Calculated properties

hybrid DFT (HSE06) predicts that Bi2AlCrO6 [R3, #146] has a calculated direct band gap of 3.72 eV and a calculated E_g^SOC of 3.29 eV.
hybrid DFT (HSE06) gives Cs3PdF6 [P4/mnc, #128] a calculated direct band gap of 2.95 eV.